{"formula": "ZnAlSbTe", "sg": "Cc", "xc": "r2SCAN, static, by perturbation theory", "powder average of the second-order non-linear coefficient d at zero frequency [pm/V]": 62.27, "maximum static SHG coefficient for parallel polarizations [pm/V]": 88.16}
{"formula": "PbI2", "sg": "Pnma", "xc": "r2SCAN+rVV10, averaged at 300 K", "⟨mh*⟩ [m₀]": 2.14}
{"formula": "GaTeI", "sg": "P21/c", "xc": "r2SCAN+D4", "electron DOS mass [m₀]": 0.95, "closest approach in energy of the next band to the lowest conduction band in the vicinity of the CBM [eV]": 0.00, "minimum directional electron effective mass [m₀]": 0.47, "electron effective mass in the heaviest direction [m₀]": 2.06, "energy of the next band above the CBM at the same k-point, relative to the CBM [eV]": 0.42, "DOS effective mass md* for holes [m₀]": 1.90}
{"formula": "Nb2Pt3Se8", "sg": "Pbam", "xc": "HSE06 hybrid DFT", "heat of formation [eV per atom]": -0.80}
{"formula": "LiSr3NbO6", "sg": "R-3c", "xc": "HSE06 hybrid DFT", "mean atomic volume [Å^3/atom]": 14.0}
{"formula": "2H-WS2", "sg": "P63/mmc", "xc": "rev-vdW-DF2", "density [g cm⁻³]": 7.61, "ΔE vs. competing phases [meV/atom]": -893, "observed": "density 7.75 g/cm³ (tungstenite)"}
{"formula": "CaPtBi", "sg": "Pnma", "xc": "r2SCAN+rVV10", "total solar absorptance of a smooth, flat surface [%]": 51, "volume-normalized absorption cross-section of a small spherical particle in water, averaged over λ = 400–700 nm [μm² per μm³]": 15.1}
{"formula": "Na3PO2S2", "sg": "Pca21", "xc": "r2SCAN+rVV10", "net magnetic moment μ [Bohr magnetons per atom]": 0.00}
{"formula": "RbLaO2", "sg": "R-3m", "xc": "r2SCAN meta-GGA", "calculated VBM–CBM gap [eV]": 3.87}
{"formula": "LiLaW2O8", "sg": "P1", "xc": "r2SCAN meta-GGA", "calculated VBM–CBM gap [eV]": 4.59}
{"formula": "InI2Br", "sg": "I4/mmm", "xc": "r2SCAN+rVV10", "electric field gradient Vzz at the I site [10²¹ V/m²]": 86.19, "iodine quadrupole asymmetry parameter": 0.00, "highest ¹²⁷I NQR frequency [MHz]": 430.2}
{"formula": "Na2Ni3S4", "sg": "R-3m", "xc": "r2SCAN meta-GGA", "static dielectric constant": 18.0}